Calculations on a neutral Se vacancy defect (Vac(Se)) in ordered InSe0.5S0.5 [R3m] (relative to the pure elements, supercell of 28 atoms) with LDA (remark: doubtful: it includes the strain energy of another functional's geometry) yield a defect formation enthalpy ΔH_f of 2.2 eV.
Calculations on a (10-10)-oriented GaAl5N6 surface [P31m] (d_slab = 14.1 Å) with SevenNet-l3i5+D3(BJ) (machine-learned potential) yield a specific surface energy of 2.7 J m⁻².
With PET-OMat-S (machine-learned potential), we obtain for Al4PAs2Sb [P-42m] an elastic constant C44 of 47.37 GPa, a max. Γ phonon freq. (computed cell) of 379.4 1/cm, a Poisson's ratio ν_H in the Hill approximation of 0.261, a theoretical Vickers hardness (H_v, empirical model) of 5.507 GPa, a longitudinal wave speed c_L in a polycrystal of 5.681 km s⁻¹ and a transverse acoustic velocity v_T in polycrystalline form of 3.231 km s⁻¹.
Calculations on a (001)-oriented ordered Mg0.6Zn0.4O surface [Immm] (d_slab = 15.0 Å) with PBEsol+D3(BJ) yield an ionization potential of 4.3 eV.
Calculations on ZnCdBe2Se4 [Cm] with revPBE+D3 yield a volume of 21 Å³/atom.
Calculations on a (100)-oriented AgYTe2 surface [P-421m] (d_slab = 17.3 Å) with HSE06 yield a theoretical lowest direct bandgap of 1.331 eV.
Calculations on a (11-20)-oriented YTe surface [P63/mmc] (d_slab = 4.2 Å) with MACE-MPA-0 (machine-learned potential) yield a specific surface energy of 0.5 J m⁻².
With PBEsol, we obtain for the (10-10) surface of BiPd [P63/mmc] (11.1 Å film) a specific surface energy of 0.8 J m⁻².
With PBEsol, we obtain for a neutral Na vacancy defect (Vac(Na)) in Bi3Na [P63/mmc] (simulation box of 24 atoms) an average DOS within approximately ±0.4 eV of the Fermi level of 0.414 states/eV per atom.
Calculations on the (11-20) surface of ScGaMgO4 [R3m] (5.0 Å film) with PBE yield an ionization potential of 5.6 eV.
Calculations on ordered Ge0.1Si0.9 [Cm] with MACE-MPA-0 (machine-learned potential) yield a volume of 21 Å³/atom.
With PBEsol, we obtain for a 2D slab of ordered Mo0.25W0.75Se2 an EA of 3.6 eV.
Calculations on Ta at the W position (Ta(W)) in Mo2WSi6 [C222] (on 1 of 4 sublattice sites) with LAK yield a theoretical highest occupied to lowest unoccupied eigenvalue gap of 0.000 eV.
Calculations on a neutral Te-on-S antisite defect (Te(S)) (3-fold site) in BiSb3S2Te4 [P1] (simulation box of 30 atoms) with PBE0 yield a theoretical widest band gap in the vicinity of the Fermi level of 0.983 eV and a theoretical highest occupied to lowest unoccupied eigenvalue gap of 0.983 eV.
With PBEsol, we obtain for a (010)-oriented orthorhombic Ni2Si surface (d_slab = 5.6 Å) an average nearest-neighbor distance of 2.285 Å, a slab thickness between the outermost nuclei of 3.849 Å and a shortest interatomic contact of 2.259 Å.
Calculations on LuAl3O6 [R3] with HSE06@PBE yield a theoretical widest band gap in the vicinity of the Fermi level of 7.186 eV and a theoretical highest occupied to lowest unoccupied eigenvalue gap of 7.186 eV.
Calculations on a (11-20)-oriented ordered AlP0.5As0.5 surface [R3m] (d_slab = 7.9 Å) with SevenNet-l3i5 (machine-learned potential) yield a specific surface energy of 0.8 J m⁻².
With PBEsol, we obtain for a (001)-oriented MnP-type ZrTe surface (d_slab = 3.5 Å) (remark: doubtful: it includes the strain energy of another functional's geometry) a specific surface energy of 1.2 J m⁻².
With PET-OMAD-S+D3(BJ) (machine-learned potential), we obtain for Mg4I3Br5 [Cm] an incompressibility of 23 GPa.
With PBE0@PBE, we obtain for a sheet of InS [P-6m2] (1 layer) an EA of 3.9 eV.
Calculations on a neutral Sb vacancy defect (Vac(Sb)) (site 1 of 3) in BiSb3Se2Te4 [Cm] (simulation box of 30 atoms) with PBE+D3(BJ) (remark: doubtful) yield a net spin magnetisation per cell of 0.032 μB and a largest atomic spin magnetic moment of 0.003 μB.
Calculations on NbMnO4 [Cmmm] with WC yield a largest atomic spin magnetic moment of 3.353 μB.
With PBEsol, we obtain for a (11-20)-oriented ordered W0.5Mo0.5N surface [P3m1] (d_slab = 4.4 Å) a specific surface energy of 1.6 J m⁻².
With PBEsol, we obtain for NiFe2C [Cc] an enthalpy of formation of 0.0 eV/atom.